Calculated properties

According to r²SCAN with spin–orbit coupling, hole-type charge carriers in AgAlSnSe4 (silver aluminum tin selenide) (I-4, tetragonal) has a thermopower at 300 K for a doping level of 1e+18 cm⁻³ of 466 μV/K, a thermopower at 300 K for a doping level of 1e+19 cm⁻³ of 285 μV/K, a thermopower at 300 K for a doping level of 1e+20 cm⁻³ of 176 μV/K and a thermopower at 300 K for a doping level of 1e+21 cm⁻³ of 126 μV/K.